Computed values

At the HSE06+rVV10 on r2SCAN+rVV10 geometries level, individual Re atom on a free-standing 1H-MoS₂ membrane with a hole of one Mo atom and the six S atoms bonded to it (remark: the same calculation in r2SCAN+rVV10 missed its lab check; includes a lasting relaxation of the sheet; the empty opening is metastable) shows an energy relative to an adatom on the pristine sheet (at the transition state for passing through) of -5.48 eV.

At the DD-PBE0 on r2SCAN geometries level, one extra Al atom in porous carbon-doped silicon oxide (SiCOH) with two methyl groups for each three Si (Fermi level at mid-gap) (remark: not checked against measurements; the glass is a bond-switching model) shows a most stable charge state of 1 e.